DFT results

Sr₂AuGa₇ (#99)
functional: r²SCAN
absorption cross section per unit volume of a small sphere in water from 400 to 700 nm: 13 μm²/μm³
absorption cross section per unit volume of a small sphere in water from 700 to 1350 nm: 5.5 μm²/μm³

RbMnHfF₇ (#63)
functional: r2SCAN+U
magnetic moment per atom: 0.00 μB/atom

Mg₄B₆O₁₃ (#217)
functional: r²SCAN
main component Vzz of the EFG tensor at Mg: -1.78 ×10²¹ V/m²
EFG asymmetry parameter η at the Mg site: 0.00
Mg quadrupolar coupling constant CQ (absolute value): 8.58 MHz
highest Mg NQR frequency: 2.57 MHz
main component Vzz of the EFG tensor at B: -0.147 ×10²¹ V/m²
EFG asymmetry parameter η at the B site: 0.00

Ca₂CmNbO₆ (#7)
functional: r²SCAN
total magnetization: 0.00 μB per formula unit

MnFeCo₂ (#123)
functional: r²SCAN
ρλ along the worst axis: 15.0 ×10⁻¹⁶ Ω m²
spin polarisation of the current: 76 %

CrSnV₃Te₈ (#160)
functional: r2SCAN+rVV10
remark: metallic, and in good metals electrons carry most of the heat
bulk modulus divided by modulus of rigidity: 1.96
speed of longitudinal sound waves: 3.47 km s⁻¹
transverse wave speed cT: 1.91 km s⁻¹
mean sound speed: 2.13 km s⁻¹
Debye temperature (ΘD): 209 K
theoretical minimum κL: 0.44 W/m·K

CaMgZn (#62)
functional: r²SCAN
cell volume per atom: 24.5 A^3/atom

BaCuAlGe₂ (#119)
functional: r²SCAN
ωp: 2.72 eV
Fermi-surface rms average of vF: 5.09 ×10⁵ m/s
ρ0 × λ: 36.2 ×10⁻¹⁶ Ω m²
minimum plasma frequency: 2.36 eV
largest principal plasma frequency: 2.89 eV
electrical resistivity times electron mean free path (ρ·λ) for transport along the best axis: 33.1 ×10⁻¹⁶ Ω m²

Na₂CaCuBr₅ (#36)
functional: r2SCAN+SOC
Eg (r2SCAN+SOC): 2.58 eV

LiSrNp₂O₈ (#12)
functional: r²SCAN
m(Np): 0.46 μ_B

C₆H₁₆Cl₂N₂O₃ (#4)
functional: r2SCAN+rVV10
E_f: -0.49 eV/atom

AgBiTeO₆ (#163)
functional: r²SCAN
imaginary part of the interband dielectric function at 3 eV: 1.3
imaginary part of the interband dielectric function at 5 eV: 0.57

CsK₂CoH₆ (#148)
functional: r2SCAN shifted to the HSE06 gap
no(589 nm): 1.80
index of refraction for c-polarized light (589 nm): 1.79

TlTbS2 (R-3m)
functional: r2SCAN+rVV10
electron band mass: 1.00 mₑ

CoAu₂(CN)₈·8H₂O (#2)
functional: r2SCAN+rVV10
saturation magnetic polarisation Js: 0.069 T

C7H9NO3 (P21/c)
functional: r2SCAN+rVV10
mean Bader atomic volume of carbon: 10.0 Å3
mean Bader atomic volume of hydrogen: 4.4 Å3
mean Bader atomic volume of oxygen: 16.2 Å3
mean Bader atomic volume of nitrogen: 15.6 Å3

V₃WTe₇Se (#160)
functional: r2SCAN+rVV10
main component Vzz of the EFG tensor at W: -20.4 ×10²¹ V/m²
EFG asymmetry parameter η at the W site: 0.00
main component Vzz of the EFG tensor at Se: -4.13 ×10²¹ V/m²
EFG asymmetry parameter η at the Se site: 0.00

Th₆Mg₂₃ (#225)
functional: r²SCAN
E_f: -0.01 eV/atom

LaMg₃Zn₃ (#176)
functional: r²SCAN
mean Bader atomic volume of lanthanum: 23.5 Å3
mean Bader atomic volume of magnesium: 11.9 Å3
mean Bader atomic volume of zinc: 30.5 Å3

Sc4PTe2S (P2/m)
functional: r²SCAN
reflection dip wavelength λ_dip: 450 nm
minimum reflectance of the dip: 27 %

cesium tribromocuprate(II) (#20)
functional: r2SCAN+U+rVV10
mean Bader atomic volume of cesium: 36.5 Å3
mean Bader atomic volume of copper: 12.1 Å3
mean Bader atomic volume of bromine: 33.7 Å3

Na₁₀SrSi₁₂ (#217)
functional: r²SCAN
closest Si–Si contact distance: 2.50 Å
distance between the nearest strontium and silicon atoms: 2.96 Å
distance between the nearest sodium and silicon atoms: 3.08 Å

La₂ThPuSe₄ (#10)
functional: r2SCAN+rVV10
E_f: -2.05 eV/atom

Sc₆RuGa₂ (#189)
functional: r²SCAN
elastic stiffness constant C11: 129 GPa
elastic stiffness constant C12: 42.1 GPa
elastic stiffness constant C13: 70.6 GPa
elastic stiffness constant C33: 96.4 GPa
elastic stiffness constant C44: 56.5 GPa

NpBr₄Cl₂ (#2)
functional: r2SCAN+rVV10
electron band mass: 12.00 mₑ

Y₂Ru₂Si (#15)
functional: r²SCAN
remark: metallic, and in good metals electrons carry most of the heat
bulk modulus divided by modulus of rigidity: 4.28
speed of longitudinal sound waves: 4.79 km s⁻¹
transverse wave speed cT: 2.02 km s⁻¹
mean sound speed: 2.29 km s⁻¹
Debye temperature (ΘD): 252 K
theoretical minimum κL: 0.68 W/m·K

C₁₀H₁₆CaCuO₁₀ (#2)
functional: r2SCAN+rVV10
elastic stiffness constant C45: -0.9 GPa
elastic stiffness constant C46: 3.3 GPa
elastic stiffness constant C56: 2.8 GPa

Mg₆In₅Al (#71)
functional: r²SCAN
spectral width of the indefinite-permittivity range: 0.00 eV
mean interband ε″ (800–2500 nm): 20

ZrRuZn₁₁ (#12)
functional: r²SCAN
ωp: 3.75 eV
Fermi-surface rms average of vF: 4.62 ×10⁵ m/s
ρ0 × λ: 17.1 ×10⁻¹⁶ Ω m²
minimum plasma frequency: 3.38 eV
largest principal plasma frequency: 4.31 eV
electrical resistivity times electron mean free path (ρ·λ) for transport along the best axis: 13.1 ×10⁻¹⁶ Ω m²

La₂Mg₂Sb₃ (#12)
functional: r2SCAN+rVV10
5d orbital population per La atom (occupied states): 2.2
DOS-weighted average of E − EF over occupied La 5d states: -2.69 eV
4f orbital population per La atom (occupied states): 0.2
DOS-weighted average of E − EF over occupied La 4f states: -1.99 eV
5s orbital population per Sb atom (occupied states): 1.6
DOS-weighted average of E − EF over occupied Sb 5s states: -9.77 eV

K3NpSb2Se6 (C2/m)
functional: r2SCAN+rVV10
magnitude of the Np spin magnetic moment with spin-orbit coupling: 3.59 μ_B

BaPt₄Sn₁₂ (#204)
functional: r²SCAN
Ba 5d partial density of states at the Fermi level per eV per Ba atom: 0.33
Pt 5d partial density of states at the Fermi level per eV per Pt atom: 0.13
Sn 5s partial density of states at the Fermi level per eV per Sn atom: 0.039
Sn 5p partial density of states at the Fermi level per eV per Sn atom: 0.48